Simulation summary

CsCl-type yttrium antimonide by r²SCAN+rVV10 (remark: elastically unstable) → elastic constant (C11) 96.3 GPa, elastic constant (C12) 56.6 GPa, elastic constant (C44) -38.3 GPa